Computed values

crystal & space group & case & method & remark & highest phonon wavenumber at q = 0 (without LO–TO splitting) [cm-1] \\
\hline
Bi2 Co1 La4 & Cmmm & - & SevenNet-l3i5 (machine-learned potential) & doubtful: it relaxed to a cell whose proportions differ from the given one's by over 8%; without LO-TO splitting & 145 \\
Ag1 Ga1 Hg2 Te4 & I$\bar{4}$ & - & PBEsol & without LO-TO splitting & 199 \\
Pb2 S2 Sb2 Te3 & Cm & - & MACE-MPA-0 (machine-learned potential) & without LO-TO splitting & 239 \\
C$_{8}$H$_{6}$F$_{3}$NO & P$\bar{1}$ & at 3 GPa & HSE06+D3(BJ) & without LO-TO splitting & 3499 \\
In11 Nb5 & P4mm & - & MACE-MPA-0 (machine-learned potential) & without LO-TO splitting & 173 \\
Fe1 Mn8 Mo1 Ti10 & I4/mmm & - & PBEsol & without LO-TO splitting & 328 \\
Li4MnPd5 & P4/mmm & - & PBEsol & not the ground state; without LO-TO splitting & 454 \\
1T-PtSe$_{2}$ & - & +1.5% biaxial strain in the (0001) plane & LDA & without LO-TO splitting & 217 \\
Ag1 Ba1 Mg1 & P4/nmm & - & PBEsol & without LO-TO splitting & 212 \\
Mg1 Se4 Sn2 Sr1 & Cmmm & - & PET-OMAD-S (machine-learned potential) & without LO-TO splitting & 213 \\
Pb4 S2 Sn3 Te5 & Cm & - & MACE-MPA-0 (machine-learned potential) & without LO-TO splitting & 175 \\
SiGe10C3 & Imm2 & - & PET-MAD-S 1.6 (machine-learned potential) & without LO-TO splitting & 652 \\
Ge1 Nb1 Ru1 & P$\bar{6}$m2 & - & HSE06 & without LO-TO splitting & 275 \\
In2AgAu3Sn3 & P3m1 & - & PET-OMat-S (machine-learned potential) & without LO-TO splitting & 139 \\
Cu3 Ni2 Pd2 Ti1 & P4mm & - & PET-OMat-S (machine-learned potential) & without LO-TO splitting & 267 \\
Ba1 Ni1 O2 & P3$_{1}$21 & - & rigid-ion Morse (force field) & without LO-TO splitting & 700 \\